Computed values

Within DFT-HSE06, the (110) surface of NbIr5Ga4 [P4/mmm] (4.2 Å film) (remark: doubtful: it includes the strain energy of another functional's geometry) is found to have a surface energy of 2.2 J/m2.

Within SevenNet-l3i5 (machine-learned potential), a Co5BSi2(101) slab [I4/mcm, #140] (7.7 Å film) is found to have a surface energy of 1.8 J/m2.

A (110) slab of CaLa intermetallic [P4/nmm, #129] (7.9 Å film) was studied in MS-B86bl (remark: doubtful: it includes the strain energy of another functional's geometry), where its surface energy equals 0.6 J/m2.

Within PET-OMat-S (machine-learned potential), a (010) slab of Ti2NbMo3 intermetallic [Amm2, #38] (6.5 Å film) is found to have a surface energy of 2.3 J/m2.